Calculated properties

Q: What does MACE-MPA-0 (machine-learned potential) give for iron-site manganese (MnFe) in EuFe2Si2 (I4/mmm) (1/10 substitution)?
A: The energy of substitution is 0.23 eV.